{"formula": "Lu₅Ga₃", "sg": "P6₃/mcm, hexagonal", "case": "temperature: 1200", "xc": "PET-MAD corrected by r2SCAN, by classical dynamics at 300 K", "linear thermal expansion at 300 K in dynamics under a potential corrected by DFT [10⁻⁶/K]": 12.9}
{"formula": "HfTi₂N₄", "sg": "Cmcm, orthorhombic", "case": "temperature: 1600", "xc": "PET-MAD corrected by r2SCAN, by classical dynamics at 300 K", "linear thermal expansion at 300 K in dynamics under a potential corrected by DFT [10⁻⁶/K]": 10.5}